Within BEEF-vdW on rescaled rev-vdW-DF2 geometries, a single Rh-for-Cu substitution 1.0 Å under the terminating Al plane of θ-CuAl2(001) (remark: the same calculation in rev-vdW-DF2 missed its lab check on pure metals) is found to have an E_sub (Rh replacing Cu, solid Rh and Cu as references) of -1.84 eV and a segregation energy relative to the equivalent site 3.5 Å below the surface (negative if this site is favored) of -0.11 eV. Within BEEF-vdW on rescaled rev-vdW-DF2 geometries, Hf in place of one Si atom 4.4 Å below the Si-terminated tetragonal MoSi2(112) surface (remark: the same calculation in rev-vdW-DF2 missed its lab check on pure metals) is found to have an E_sub (Hf replacing Si, solid Hf and Si as references) of 1.17 eV. a substitutional Ru atom in the top layer of Pt(111) was studied in r2SCAN+rVV10 on rescaled rev-vdW-DF2 geometries (remark: the same calculation in rev-vdW-DF2 missed its lab check on pure metals), where its E_sub (Ru replacing Pt, solid Ru and Pt as references) equals 0.72 eV and its segregation energy relative to the equivalent site 4.6 Å below the surface (negative if this site is favored) equals 0.72 eV. Within BEEF-vdW on rescaled rev-vdW-DF2 geometries, a single O-for-Al substitution 4.1 Å under the mixed Al–Co termination of CoAl(110) (relaxed O position: off-site) (remark: the same calculation in rev-vdW-DF2 missed its lab check on pure metals) is found to have an E_f(O_Al) referenced to H2O(g) − H2(g) and solid Al of 4.59 eV.